DFT results

crystal; space group; case; functional; formation energy [eV]
1T-platinum disulfide; P-3m1, No. 164; neutral S vacancy (V_S), S-rich; r2SCAN+rVV10; 2.08